Calculated properties

1T-VTe2 (-0.5% uniaxial deformation along [0001]) was studied in DFT (LDA), where its density of states within about 0.2 eV of the Fermi energy equals 0.833 states/eV per atom, its ⟨v_F⟩ equals 2.848 10⁵ m/s, its spin polarization near the Fermi level equals -1.46 %, its maximum spin magnetic moment on a single atom equals 0.475 Bohr magnetons and its orbital moment of the most magnetic element equals 0.000 Bohr magnetons. Ag2CdSnTeS2Se in Cm, no. 8 (+1.2% uniaxial deformation along [010]) was studied in SOGGA, where its atomic volume equals 26.4 Å^3/atom. LiCa4TaNb2O12 in I4/mmm, no. 139 was studied in MS1, where its computed minimum vertical band gap equals 3.135 eV. Cr3FeS4 in I-42m, no. 121 was studied in MACE-MPA-0 (machine-learned potential), where its bulk modulus B equals 54 GPa. Ca2CoNi3 in C2/m (+3.6% uniaxial strain along [010]) was studied in DFT-r2SCAN, where its density of states within about 0.4 eV of the Fermi energy equals 0.736 states/eV per atom, its spin polarization near the Fermi level equals -7.06 %, its maximum spin magnetic moment on a single atom equals 1.822 Bohr magnetons, its strain energy E_s equals 6.071 meV atom⁻¹ and its uniaxial stress (+ tensile, − compressive) equals 3.043 GPa. Within DFT-r2SCAN, NaLiTlPO4 in I-4, no. 82 is found to have an atomic volume of 13.2 Å^3/atom. MgHg3Se4 in Pc, no. 7 was studied in DFT-r2SCAN, where its d_min(Hg–first shell) equals 2.667 Å and its longest Hg bond length in the first coordination shell equals 2.691 Å. Sn4C2AsSe in P-6m2, no. 187 was studied in DFT-PBEsol, where its density of states within about 0.2 eV of the Fermi energy equals 0.258 states/eV per atom. Pb3SrTa2S9 in P-3m1 was studied in evGW@r2SCAN, where its computed minimum vertical band gap equals 1.627 eV. Within DFT-PBEsol, Ca2RuAuO6 in R3, no. 146 is found to have a magnetic moment per atom of 0.10 Bohr magnetons per atom. Within BEEF-vdW, La3YAu4Pb4 in C2/m (on the lattice of La3YAu4Ge4) is found to have a density of states within about 0.4 eV of the Fermi energy of 0.513 states/eV per atom. GdKSe2 in R-3m, no. 166 was studied in DFT-PBEsol, where its crystal density equals 5.118 g/cm³, its mean nearest-neighbor separation equals 2.982 Å, its a equals 4.193 Å, its unit-cell parameter c equals 22.65 Å and its average distance from the K site to its 6 nearest neighbors equals 3.277 Å.